We ran r²SCAN+rVV10 on the band of the bend of GeH bonded to Ge and two Si (2 modes per cell) at the reacting site after the step PH3(g) → PH2* + H* (at the two atoms of one dimer (bare Ge and bare Ge)) on clean Si(001)-(2×1) surface (lateral cell size 2.4 nm²) (remark: the product may have lower forms) and found that its harmonic wavenumber (intensity-weighted mean) is 568 cm-1 and its harmonic wavenumber with D in place of H is 405 cm-1.

We ran r²SCAN+rVV10 on a gain peak (mostly the antisymmetric C-H stretch of CH3 bonded to Si) in the infrared difference spectrum (after less before, reacting groups only, field normal to the surface, 20 cm-1 line width) of the step O-H* + SiMe3Cl → O-SiMe3* + HCl on amorphous SiO2 with 4.1 OH per nm² (1.5 nm² cell) (remark: such values missed their lab check in r2SCAN+rVV10; one small patch, and a learned potential made the glass; the product may have lower forms) and found that its harmonic wavenumber is 3098 cm-1.